First-principles data

Task: estimate the ωB97X-D3(BJ) result for gaseous Ta(SiMe3)Cl4⁻ (doublet, anion of: tetrachloro(trimethylsilyl)tantalum).
Answer: r(Ta-Si) 2.569 Å, min. Ta-Cl distance (centre to ligand) 2.341 Å, longest Ta–Cl distance from the central atom to a ligand 2.410 Å, smallest ∠(Cl–Ta–Cl) 90 °, widest Cl–Ta–Cl angle 179 ° and smallest ∠(Cl–Ta–Si) 88 °

Q: What does ωB97X-D3(BJ) give for gaseous Ta(SiCl3)Cl4⁺ (doublet, rearranged, cation of: tetrachloro(trichlorosilyl)tantalum)?
A: The r(Ta-Si) is 3.437 Å and the shortest tantalum–chlorine distance is 2.240 Å.